CSi3 (space group P-4m2), neutral Si monovacancy (next to 4 Si), supercell size: 32 atoms
functional: DFT (PBEsol)
mean outward shift of the defect site's first shell of neighbours: -0.247 Å
largest shift of a host atom: 0.435 Å

BiIr2NbS8, neutral Ir vacancy (site 2 of 2) in a sheet, 36-atom cell, from the pure elements
functional: DFT (PBEsol)
formation energy: 3.90 eV

SnPbZrTiO6 (space group Pmm2)
functional: SevenNet-l3i5 (machine-learned potential)
volume: 14.5 Å³ per atom

Si2CGe (space group P3m1), (11-20) slab, 8.6 Å thick film
functional: PBE+D3(BJ)
remark: doubtful: it includes the strain energy of another functional's geometry
surface energy: 0.51 J/m²